crystal, case, method, remark, result
OH-terminated α-cristobalite SiO2(101) bearing 4.9 single Si–OH groups per square nanometer, "surface O atom (bonded to H and Si, and to Zr of the adsorbate; level with the adsorbate-free surface's top heavy atom) beside the adsorbed product of the step Zr-O-H* + Hf(NMe2)4 → Zr-O-Hf(NMe2)3* + HNMe2 (earlier: ZrCl4 binds at O-H and loses Cl as HCl, then H2O replaces the grafted group's Cl with OH, releasing HCl (three times)), coverage 0.61 per nm²", r2SCAN ΔSCF on r2SCAN+rVV10 geometries, "its lab check passed, but had no case like this; the product may have lower forms", "O 1s BE (vs. E_vac of the adsorbate-free surface, one-point calibration to experiment) 539.38 eV; O 1s binding energy shift relative to the substrate peak 1.41 eV; O 1s initial-state shift vs. the substrate line 1.26 eV; O 1s final-state shift vs. the substrate line 0.15 eV"
clean (110) surface of NiAl, "O atom (bonded to H and C, and to Al of the surface) of intact adsorbed MeOH, coverage 1.08 per nm²", RPBE ΔSCF on r2SCAN+rVV10 geometries, "its lab check passed, but had no case like this", O 1s core-level binding energy relative to E_F (calibrated against one experimental peak) 533.85 eV